Crystal; Space group; System; Functional; Electron band mass [mₑ]
Ruddlesden-Popper Sr2SnO4; No. 139; +1.6% (110) biaxial strain, out-of-plane dimension fixed; DFT-r2SCAN; 0.36